DFT results

Formula	System	Method	Remark	Result
SiO$_2$(101) (α-cristobalite, 4.9 single silanols/nm²)	reaction O-Ta(NMe2)4* + NH2 → O-Ta(NMe2)3(NMeCH2)* + NH3 (hydrogen abstraction by a radical; following O-H* + Ta(NMe2)5 → O-Ta(NMe2)4* + HNMe2; the grafted Ta is bonded to one O of the surface), lateral cell size 1.63 nm²	rev-vdW-DF2//r²SCAN+rVV10	not checked against measurements; no other adsorption site was searched	E$_{ads}$ before reaction (negative = bound) -0.23 eV
amorphous oxide with a metal composition of In:Ga:Zn = 1:4:1	O atom (bonded to 1 In and 2 Ga; 3.76 Å from the defect) at interstitial H (charge +1; as a hydroxyl; nearest metals Ga at 2.4 Å, Ga at 2.4 Å, Ga at 2.8 Å, Zn at 2.9 Å and Ga at 3.0 Å)	r2SCAN	such values missed their lab check; a learned potential made the glass	C_Q(¹⁷O) 6.21 MHz; asymmetry parameter η of the electric field gradient tensor 0.08
outward diffusion of S at the Cu(100) surface	1.7 S atoms/nm², from its most stable site 2.15 to 4.3 Å deep to that on the surface	RPBE + harmonic transition-state theory on rescaled rev-vdW-DF2 geometries and vibrations	not checked against measurements; the saddle leads to a state with a displaced host atom	base-10 logarithm of the rate constant in s⁻¹ at 200 °C 12.1; base-10 logarithm of the rate constant in s⁻¹ at 300 °C 12.2; base-10 logarithm of the rate constant in s⁻¹ at 400 °C 12.3
amorphous phase of HfAl$_2$O$_5$	reaction Hf-O + HCl → Hf-Cl + H-O of one molecule with one Hf-O bond, reaction at one typical 2.07 Å bond, where the attacked Hf has 7 O ligands and the departing O binds 1 Al and 2 Hf at 109° and 114° to that bond	PBE0-D3(BJ) on r²SCAN+rVV10 geometries	a learned potential made the glass	calculated E$_g$ (Γ point, unreacted cell without the molecule) 6.57 eV